AuCrF7 (gold chromium fluoride) (space group P-1) by r2SCAN+U+rVV10 => E_f -1.92 eV per atom
La3Th3PaO13 (lanthanum thorium protactinium oxide) (space group R3) by DFT (r2SCAN) => volume per atom 15.6 Å³/atom
La3Ga2P (lanthanum gallium phosphide) (space group Cmmm) by DFT (r2SCAN) => volume per atom 28.8 Å³/atom
Zr3MoN5 (zirconium molybdenum nitride) (space group P2/m) by DFT (r2SCAN) => computed energy gap 0.00 eV
Y2CuMnO5 (yttrium copper manganese oxide) (space group Pmn2_1) by r2SCAN+U => maximum atomic magnetic moment μ_max 3.25 μB, net magnetization 0.00 T, magnetic energy difference ΔE = E_other − EFM (lowest-energy other order) -12 meV per magnetic atom
In2RuO5 (indium ruthenium oxide) (space group Pnma) by DFT (r2SCAN) => magnetization M 0.00 μB per atom
SrO2 (space group C2), (001) surface by DFT (r2SCAN) => ionization potential 6.25 eV
NaGa4SnSb3 (sodium gallium tin antimonide) (space group P-43m) by r2SCAN+rVV10 => volume per atom 27.2 Å³/atom
zinc-blende LiI (space group F-43m) by DFT (r2SCAN) => modulus of elasticity in shear 6 GPa, modulus of elasticity 15 GPa [lab value: LiI (NaCl structure, Fm-3m): shear modulus 10.89 GPa (polycrystal, 298 K, Voigt-Reuss-Hill average of single-crystal constants, from single-crystal elastic constants), Young's modulus 27.45 GPa (polycrystal, 298 K, Voigt-Reuss-Hill average of single-crystal constants, from single-crystal elastic constants)]
Ga2AlB3 (gallium aluminum boride) (space group P-1) by DFT (r2SCAN) => E_f 0.05 eV per atom
Mg3Cd2O5 (magnesium cadmium oxide) (space group P2_1/m) by DFT (r2SCAN) => calculated density 5.79 g/cm3, E_compound − E_competing phases 66 meV/atom, E_coh per atom 4.37 eV per atom
KSb (potassium antimonide) (space group P2_1/c) by r2SCAN+rVV10 => magnetization M 0.00 μB per atom
LiYC2O6 (space group I-42d) by the learned potential PET-MAD, at its own relaxed structure and not DFT's => MLIP-relaxed volume 11.85 Å³/atom, MLIP formation energy (MLIP-relaxed structures) -2.240 eV per atom, energy relative to competing phases from a machine-learning potential at its own optimized geometries 79 meV/atom
SrW5Si3 (strontium tungsten silicide) (space group Pmma) by PET-MAD, harmonic, on a structure that the potential relaxed and DFT didn't => lowest Γ-point optical phonon frequency from a machine-learned potential (negative if imaginary) 12 cm⁻¹, highest Γ-point phonon frequency without LO-TO splitting (machine-learning potential) 387 cm⁻¹, lowest phonon frequency at cell-doubling wavevectors from a machine-learning potential (negative if imaginary) 3 cm⁻¹, most negative phonon frequency (MLIP, 0 if no imaginary modes) 0 cm⁻¹, upper limit of the phonon spectrum predicted by an ML potential 391 cm⁻¹, ⟨ωph⟩ (ML potential) 187 cm⁻¹
Ag2ZnPtS4 (silver zinc platinum sulfide) (space group P3m1) by r2SCAN+rVV10 => E_f -0.34 eV per atom
Mn2HfO6 (space group P-31m) by r2SCAN+U => modulus of elasticity in shear 126 GPa, modulus of elasticity 320 GPa
LiNiRuO4 (lithium nickel ruthenium oxide) (space group Imma) by r2SCAN+U => volume per atom 10.6 Å³/atom
Ag2HfSiO5 (space group P2_1/c) by DFT (r2SCAN) => magnetization M 0.00 μB per atom
SrSb2Te4 (space group P3121) by r2SCAN+rVV10 => E_f -0.62 eV per atom
intermetallic La5Th8PuAm (space group P3m1) by DFT (r2SCAN) => computed energy gap 0.00 eV
W2MnCoB2 (tungsten manganese cobalt boride) (space group Pmn2_1) by DFT (r2SCAN) => E_f -0.34 eV per atom
K2Se2O7 (space group C2/c), start: r²SCAN by GW (G0W0@r2SCAN) => computed energy gap 7.26 eV
ScMnAl2Si2 (space group P63/mmc) by DFT (r2SCAN) => magnetization M 0.01 μB per atom
CuGaCrO4 (space group C2/c) by r2SCAN+U => energy gain ΔE of the spin-spiral (SS) state vs. the lowest collinear state 0.0 meV per magnetic atom, twist rate of the spin spiral 0 ° per nm, deviation from collinearity of the nearest mutually rotated spins in the spin spiral 0.00 degrees, proportion of the spin-twist energy penalty cancelled by competing interactions 55 %
Hf2Ta4Co6Si (hafnium tantalum cobalt silicide) (space group R-3m) by DFT (r2SCAN) => computed energy gap 0.00 eV
ScGaHfO5 (scandium gallium hafnium oxide) (space group Pnnm) by DFT (r2SCAN) => calculated density 5.29 g/cm3, E_compound − E_competing phases 95 meV/atom, E_coh per atom 6.62 eV per atom
Cu2PSe4F (space group C2) by r2SCAN+rVV10 => calculated density 4.40 g/cm3, E_compound − E_competing phases 148 meV/atom, E_coh per atom 3.35 eV per atom, N(EF) 0.41 per eV per atom
ScVO3 (scandium vanadium oxide) (space group Pnma) by r2SCAN+U => volume per atom 10.3 Å³/atom
CsCr2OsO6 (space group P63/mcm) by r2SCAN+U (remark: the magnetic order is undecided) => magnetization M 0.00 μB per atom
BiScSe3 (bismuth scandium selenide) (space group P6_3/mmc) by r2SCAN+rVV10 => magnetization M 0.00 μB per atom
TiTa2AgZnSn2Ge (space group I4) by DFT (r2SCAN) => E_f -0.16 eV per atom
AgNOF4 (space group P21/c), compare: mixture by DFT (LDA) => V0 (LDA) 12.97 Å³/atom, E_form calculated within the LDA -1.029 eV per atom